DFT results

the Bethe-Salpeter equation (on r2SCAN's bands) run on Hg2CdCl2F4 [P-3m1] finished: Bethe-Salpeter binding energy Eb of the first singlet exciton = 0.425 eV, first bright exciton energy above S1 = 0.000 meV, total oscillator strength f_tot of the first bright exciton = 0.64 per nm³, oscillator strength of the first bright exciton along its strongest polarization direction = 1.0 per nm³, energy of the lowest singlet exciton relative to the lowest triplet = 111.6 meV
the Bethe-Salpeter equation (on r2SCAN's bands) run on cubic Na3SF [No. 221] finished: Bethe-Salpeter binding energy Eb of the first singlet exciton = 0.539 eV, first bright exciton energy above S1 = 0.000 meV, total oscillator strength f_tot of the first bright exciton = 5.26 per nm³, energy of the lowest singlet exciton relative to the lowest triplet = 128.5 meV
the Bethe-Salpeter equation (on r2SCAN's bands) run on AsOBr [P21/c] finished: Bethe-Salpeter binding energy Eb of the first singlet exciton = 0.416 eV, first bright exciton energy above S1 = 0.000 meV
the Bethe-Salpeter equation (on r2SCAN's bands) run on monoclinic K8(BO3)2(O2) [No. 12] finished: Bethe-Salpeter binding energy Eb of the first singlet exciton = 2.214 eV, splitting between the lowest singlet and the first non-dark singlet = 0.000 meV, energy of the lowest singlet exciton relative to the lowest triplet = 846.4 meV
the Bethe-Salpeter equation (on r2SCAN's bands) run on rhombohedral RbTaB6O12 [No. 148], gap: G0W0 finished: Bethe-Salpeter binding energy Eb of the first singlet exciton = 2.111 eV, first bright exciton energy above S1 = 0.000 meV, splitting between the lowest singlet and the first non-dark singlet = 0.000 meV, total oscillator strength f_tot of the first bright exciton = 0.21 per nm³, oscillator strength of the first bright exciton along its strongest polarization direction = 0.3 per nm³, energy of the lowest singlet exciton relative to the lowest triplet = 350.8 meV
the Bethe-Salpeter equation (on r2SCAN's bands) run on monoclinic Li2(NO2)(NO3) [No. 5] finished: Bethe-Salpeter binding energy Eb of the first singlet exciton = 3.863 eV, first bright exciton energy above S1 = 2276 meV, total oscillator strength f_tot of the first bright exciton = 0.12 per nm³, oscillator strength of the first bright exciton along its strongest polarization direction = 0.4 per nm³, singlet-triplet splitting of the lowest excitons = 1124.0 meV
the Bethe-Salpeter equation (on r2SCAN's bands) run on hexagonal Cd(OH)Cl (cadmium hydroxide chloride) [No. 186] finished: Bethe-Salpeter binding energy Eb of the first singlet exciton = 0.377 eV, energy of the lowest singlet exciton relative to the lowest triplet = 32.7 meV
the Bethe-Salpeter equation (on r2SCAN's bands) run on hexagonal LiCl (lithium chloride) [No. 194], gap: G0W0 finished: Bethe-Salpeter binding energy Eb of the first singlet exciton = 1.037 eV, first bright exciton energy above S1 = 0.000 meV, total oscillator strength f_tot of the first bright exciton = 27.38 per nm³, energy of the lowest singlet exciton relative to the lowest triplet = 225.1 meV
the Bethe-Salpeter equation (on r2SCAN's bands) run on CoScO3 [R3c] finished: Bethe-Salpeter binding energy Eb of the first singlet exciton = 0.725 eV, first bright exciton energy above S1 = 340 meV, splitting between the lowest singlet and the first non-dark singlet = 0.000 meV, total oscillator strength f_tot of the first bright exciton = 0.31 per nm³, oscillator strength of the first bright exciton along its strongest polarization direction = 0.5 per nm³, energy of the lowest singlet exciton relative to the lowest triplet = 501.9 meV
the Bethe-Salpeter equation (on r2SCAN's bands) run on cubic Na3HO [No. 221] finished: Bethe-Salpeter binding energy Eb of the first singlet exciton = 0.844 eV, first bright exciton energy above S1 = 0.000 meV, total oscillator strength f_tot of the first bright exciton = 8.04 per nm³, oscillator strength of the first bright exciton along its strongest polarization direction = 8.0 per nm³, energy of the lowest singlet exciton relative to the lowest triplet = 196.9 meV
the Bethe-Salpeter equation (on r2SCAN's bands) run on NaZr2S3Cl3 [P31m] finished: Bethe-Salpeter binding energy Eb of the first singlet exciton = 0.985 eV, first bright exciton energy above S1 = 90 meV, total oscillator strength f_tot of the first bright exciton = 3.54 per nm³, oscillator strength of the first bright exciton along its strongest polarization direction = 5.3 per nm³, energy of the lowest singlet exciton relative to the lowest triplet = 218.6 meV
the Bethe-Salpeter equation (on r2SCAN's bands) run on monoclinic Cs2S2O5 [No. 15], gap: G0W0 finished: Bethe-Salpeter binding energy Eb of the first singlet exciton = 2.371 eV, first bright exciton energy above S1 = 142 meV, splitting between the lowest singlet and the first non-dark singlet = 142 meV, total oscillator strength f_tot of the first bright exciton = 1.22 per nm³, oscillator strength of the first bright exciton along its strongest polarization direction = 3.7 per nm³, energy of the lowest singlet exciton relative to the lowest triplet = 1165.0 meV